Calculated properties

Compound; Symmetry; Functional; Remark; Calculated band gap [eV]
niobium oxide dibromide (NbOBr2); C2, monoclinic; r²SCAN+rVV10; -; 1.1
NdSBr; P21/c, monoclinic; r2SCAN; 4f levels left out; 3.0